Na4OBrI [No. 107] was studied in HSE, where its calculated band gap equals 3.51 eV. ordered In0.75Al0.25Sb0.25P0.75 [No. 25] (on the lattice of In3AlAsP3) was studied in GGA-PBEsol, where its calculated band gap equals 0.67 eV. BaSrH3Br [C2/m] was studied in DD-r2SCANH, where its calculated band gap equals 3.98 eV. chalcopyrite CuAlS2 (+3% uniaxial strain along [001], other dimensions held) was studied in HISS, where its calculated band gap equals 3.66 eV. Measurements on unstrained CuAlS2 (chalcopyrite, I-42d) find a band gap of 3.5 eV (298 K). BiAuTe2 [No. 166] was studied in HSE, where its calculated band gap equals 1.08 eV. SrBiBO4 [C2/m] (on the lattice of BaBiBO4) was studied in HSE, where its calculated band gap equals 4.10 eV. MgScNO [No. 51] was studied in DD-RSH-CAM, where its calculated band gap equals 3.98 eV. ordered In0.125Ga0.5Al0.375As [No. 160] was studied in r2SCANh+SOC, where its calculated band gap equals 1.20 eV. HfTa2V3C3 [No. 156] was studied in r2SCAN+SOC, where its calculated band gap equals 0.00 eV. ordered Sn0.3Si0.7 [No. 119] (-3% uniaxial strain along [110]) was studied in GGA-PBEsol, where its calculated band gap equals 0.00 eV. Ca6GeO8 [No. 225] (on the lattice of Sr6GeO8) was studied in DD-r2SCANH, where its calculated band gap equals 4.58 eV. Within HSE, Ba2CuAu [No. 160] (on the lattice of Ba2CuZn) is found to have a calculated band gap of 0.00 eV. Within GGA-PBEsol, Pt2AuZn3 [No. 123] (at 3 GPa) is found to have a calculated band gap of 0.00 eV. Within HISS, In6P3AsSb2 [No. 156] (-1.5% uniaxial strain along [1-100], other dimensions held) is found to have a calculated band gap of 0.34 eV. Within evGW@r2SCAN, In2GaP3 [No. 119] (at 8 GPa) is found to have a calculated band gap of 2.23 eV. Within r2SCAN+rVV10, NiAs-type CoSb is found to have a calculated band gap of 0.00 eV.